Simulation summary

PBEsol on r²SCAN+rVV10 geometries run on a free-standing (110) film of 6 cation layers cut from tetragonal (P42/nmc) HfO2, indexed on a 3.6 × 3.6 × 5.2 Å cell, with 1 × (O replaced by 2 F) on each face per 26 Å² cell (remark: not checked against measurements; it may have no barrier to the lower form; the bare film was held to its symmetry; only metastable) finished: E(products) − E(reactants) per O replaced by 2 F when the clean slab reacts with HF and liberates H2O = -2.498 eV